Calculations on the band of the Ge-H stretch of GeH bonded to two Si (one mode per cell) at the reacting site after the step Cl* + H* → HCl(g) (with both atoms from the first of two neighbouring top atoms that aren't dimerised (SiH-Cl and GeH-H); each site atom also has an outer H) on (001) face of silicon (2×1 structure, rest of the surface covered with H) (cell covering 2.4 square nanometres) with r²SCAN+rVV10 (remark: the product may have lower forms) yield a harmonic wavenumber of 2062 cm-1, an anharmonic wavenumber (Morse estimate) of 1982 cm-1 and a harmonic wavenumber with D in place of H of 1468 cm-1.

With r²SCAN+rVV10, we obtain for the band of the Si-O stretch of OH bonded to Hf and Si (mixed with the motion of the slab's own bonds; one mode per cell) at the reacting site after the step O-H* + HfCl4 → O-HfCl3* + HCl on α-cristobalite SiO$_2$(101) slab bearing 4.9 single silanols (≡Si-OH) per square nanometer of surface (cell covering 1.6 square nanometres) (remark: such values missed their lab check in r2SCAN+rVV10; the product may have lower forms; less sure, as it couples to atoms that were held) a harmonic wavenumber of 829 cm-1 and a harmonic wavenumber with D in place of H of 809 cm-1.